Compound	Case	Method	Remark	per-cell infrared absorption intensity for light polarized normal to the surface [km/mol]
α-cristobalite SiO2(101) with 4.9 single silanols per nm²	band of the bend of OH bonded to Hf and Si (one mode per cell) at the reacting site after the step Hf-O-H* + SiMe3(NMe2) → Hf-O-SiMe3* + HNMe2 (earlier: HfCl4 binds at O-H and loses Cl as HCl, then H2O replaces the grafted group's Cl with OH, releasing HCl (three times)), 1.6 nm² cell	r²SCAN+rVV10	not checked against measurements; the product may have lower forms	22